Simulation summary

Calculations on a neutral cobalt monovacancy (next to 5 Co, 4 Mn and 3 Ni) in Mn₂Fe₃Co₄Ni₃ (Cm) (36-atom cell, chemical potentials of the pure elements) with r²SCAN (remark: doubtful: it includes the strain energy of another functional's geometry) yield a defect formation enthalpy ΔHf of 1.15 eV.
With MS0, we obtain for neutral interstitial gallium in Sc₅Ga₂Si (Fmmm) (32-atom cell, chemical potentials of the pure elements) (remark: doubtful: it includes the strain energy of another functional's geometry) a defect formation enthalpy ΔHf of 1.02 eV.